First-principles data

Crystal, Space group, System, Functional, Result
Hf13Mg6N19, "R-3, no. 148", -, r²SCAN, volume per atom 11.3 A^3/atom
pseudowollastonite-type barium germanate, -, -, HSE06, volume per atom 18.3 A^3/atom
Al3O5H, "C2, no. 5", (100)-oriented surface, r²SCAN, surface formation energy 1.91 J m-2
ZnBeCo2, "P4/mmm, no. 123", -, r²SCAN, enthalpy of formation -0.07 eV atom⁻¹
Sn2Ca6BaTl2As2Se7, "P-3m1, no. 164", -, r2SCAN+rVV10, mass density 5.11 g/cm^3; decomposition energy ΔE_d (compound minus competing phases) 58 meV atom⁻¹; energy of cohesion 4.22 eV atom⁻¹
PtFe3B2, "P-1, no. 2", -, r²SCAN, net spin moment 1.22 μB/atom
Sn6TiGa16NiO40, "P1, no. 1", "(010)-oriented surface, treated as non-magnetic", r²SCAN, surface formation energy 1.06 J m-2
InRu2Cr3Ge, "P4/nmm, no. 129", (001)-oriented surface, r²SCAN, surface formation energy 1.19 J m-2
PbZrO4, P2/c, -, HSE06, calculated energy gap 3.29 eV
anatase titanium dioxide, -, "(101)-oriented surface, on: cation, u: Ti 5", r2SCAN+U with 5 eV on Ti, H2O adsorption energy (ΔE_ads) at a cationic metal or metalloid center -0.98 eV; NH3 adsorption energy (ΔE_ads) at a cationic metal or metalloid center -1.18 eV; relative energy of adsorption ΔE_ad(H2O) − ΔE_ad(NH3) at a surface metal or metalloid ion 0.20 eV
Al24Pt9Y4, "C2/m, no. 12", (001)-oriented surface, the study of adsorption in HSE06 (starting from r2SCAN's structures), ΔE_ads(CO) at the HSE06 level -0.63 eV
Cd4NiTi4, "I4/mmm, no. 139", -, r²SCAN, mass density 7.28 g/cm^3; decomposition energy ΔE_d (compound minus competing phases) 31 meV atom⁻¹; energy of cohesion 3.18 eV atom⁻¹; density of states at the Fermi level 0.75 per eV per atom
V2ZnN, P63/mmc, neutral Zn vacancy, r²SCAN, change in total cell magnetization due to one vacancy 0.00 μB
CoMg3O4, "Pm-3m, no. 221", -, r2SCAN+U+rVV10, volume per atom 9.3 A^3/atom
Mg16CuGe16Sb31, P2, -, HSEsol, volume per atom 30.3 A^3/atom
scandium tantalate, "P2_1/c, no. 14", -, G0W0 from r2SCAN, calculated QP gap at the G0W0 level 4.58 eV